DFT (PBE) gives potassium hexafluorophosphate (R-3m, No. 166) an enthalpy of formation of -2.77 eV atom⁻¹. As measured, KPF6 (phase not stated) has a formation enthalpy of -2337 kJ/mol.
r²SCAN+rVV10 predicts that CuGaBr4 (P-42c) has a cell volume per atom of 27.9 A^3/atom.
r2SCAN meta-GGA gives D03 Fe<sub>3</sub>Ge an enthalpy of formation of -0.01 eV atom⁻¹.
DFT (PBE) predicts that LiCrS2 (R-3m) has a calculated direct gap E<sub>g</sub>^dir of 1.11 eV.
r2SCAN meta-GGA gives Th<sub>4</sub>ZnAl<sub>3</sub> (Pm, No. 6) a calculated bandgap energy of 0.00 eV.
DD-r²SCANH gives Li<sub>3</sub>MgO(PO<sub>4</sub>) (Pna2<sub>1</sub>, No. 33) a DD-r²SCANH direct–fundamental gap difference E<sub>g</sub>,dir − E<sub>g</sub> of 0.11 eV.
r2SCAN meta-GGA gives Cs<sub>2</sub>CuBeF<sub>6</sub> (P-1, No. 2) a D<sub>calc</sub> of 4.27 g/cm^3, an energy above the convex hull of competing phases of 13 meV per atom and a cohesive energy E<sub>c</sub> of 4.29 eV atom⁻¹.
r2SCAN meta-GGA gives NaBeP (P6<sub>3</sub>/mmc, No. 194) a D<sub>calc</sub> of 2.04 g/cm^3, an energy above the convex hull of competing phases of -111 meV per atom and a cohesive energy E<sub>c</sub> of 3.34 eV atom⁻¹.
r2SCAN meta-GGA predicts that GdCo3NiB4 (Pmn21) has a shear modulus of 104 GPa and an E of 271 GPa.
r2SCAN meta-GGA predicts that Sr<sub>2</sub>CaAs<sub>4</sub> (Fdd2, No. 43) has a D<sub>calc</sub> of 4.44 g/cm^3, an energy above the convex hull of competing phases of 15 meV per atom and a cohesive energy E<sub>c</sub> of 3.58 eV atom⁻¹.
r2SCAN meta-GGA predicts that NaMn<sub>6</sub>Ge<sub>6</sub> (P6/mmm, No. 191) has a cell volume per atom of 14.7 A^3/atom.
r2SCAN meta-GGA predicts that filled skutterudite BaFe<sub>4</sub>Sb<sub>12</sub> has a cell volume per atom of 23.3 A^3/atom.
HSE06 hybrid DFT predicts that tantalum tetrabromide (C2/m, No. 12) has a calculated bandgap energy of 1.86 eV.
a fit to the RPA's screening (on r²SCAN's bands) gives TlInBrCl (P2<sub>1</sub>/m, No. 11) a screening wavenumber of 1.16 Å⁻¹.
r²SCAN+rVV10 gives Cd<sub>2</sub>ICl (P3m1, No. 156) a cell volume per atom of 31.9 A^3/atom.
r2SCAN meta-GGA predicts that WNiSi (P-62m, No. 189) has a bulk modulus B<sub>0</sub> of 264 GPa.
HSE06 hybrid DFT gives B4PS3 (P2/m) a cell volume per atom of 13.2 A^3/atom.
r²SCAN+rVV10 gives NiMn2S3 (P6322) a D<sub>calc</sub> of 4.57 g/cm^3, an energy above the convex hull of competing phases of 59 meV per atom and a cohesive energy E<sub>c</sub> of 4.35 eV atom⁻¹.
r²SCAN+rVV10 gives GdWO<sub>3</sub>N (P1, No. 1) a D<sub>calc</sub> of 8.77 g/cm^3, an energy above the convex hull of competing phases of 36 meV per atom and a cohesive energy E<sub>c</sub> of 6.91 eV atom⁻¹.
r²SCAN0 predicts that Ga<sub>2</sub>(BO<sub>3</sub>)F<sub>3</sub> (R32, No. 155) has an enthalpy of formation of -2.68 eV atom⁻¹.
r²SCAN+U gives Ba<sub>8</sub>Co<sub>8</sub>O<sub>23</sub> (Cm, No. 8) (remark: the magnetic order is undecided) a magnetic moment of 0.00 μ_B/atom.
r²SCAN+U ΔSCF, scaled to measurement gives RbAg3Cd(CN)6 (P312) an estimated E<sub>abs</sub> (Eu²⁺, lowest 4f→5d) of 2.97 eV.
r²SCAN+rVV10 gives RbKI2 (R-3m) a magnetic moment of 0.00 μ_B/atom.
r2SCAN meta-GGA gives calcium arsenide (P-4m2, No. 115) an electronic contribution to the dielectric constant from r2SCAN of 7.76.
DFT (PBEsol) gives Heusler Ru<sub>2</sub>TiAl an Allen–Dynes logarithmic average frequency of 22.0 meV, a London magnetic penetration depth of the defect-free crystal of 49 nm, a superconducting coherence length in the clean limit of 215 nm, a relative spread of the superconducting gap Δ<sub>k</sub> across the Fermi surface of 65 % and a λ × mean-squared phonon energy of 294 meV².
r2SCAN meta-GGA gives Co₂ZnGeSi (P3m1) an enthalpy of formation of -0.12 eV atom⁻¹.
r²SCAN+rVV10 predicts that RbCeSe<sub>2</sub> (R-3m, No. 166) has a highest magnetic moment on any atom of 1.01 μB, a magnetic polarization J of 0.00 T and an energy advantage of parallel spin alignment over the best alternative arrangement of 0.0 meV per magnetic atom.
r2SCAN meta-GGA predicts that FeSn<sub>2</sub>S<sub>5</sub> (C222<sub>1</sub>, No. 20) has a cell volume per atom of 25.1 A^3/atom.
r2SCAN meta-GGA gives Gd<sub>2</sub>IrTl<sub>2</sub> (Pn-3m, No. 224) an enthalpy of formation of -0.24 eV atom⁻¹.
r2SCAN meta-GGA gives sodium hydroxide (P2<sub>1</sub>/c, No. 14) a shear modulus of 17 GPa and an E of 43 GPa.
r²SCAN+rVV10 predicts that AgGa<sub>2</sub>Cl<sub>8</sub> (C2/m, No. 12) has a cell volume per atom of 26.5 A^3/atom.
r2SCAN meta-GGA predicts that Sr<sub>2</sub>BeN<sub>2</sub> (R-3m, No. 166) has a magnetic moment of 0.00 μ_B/atom.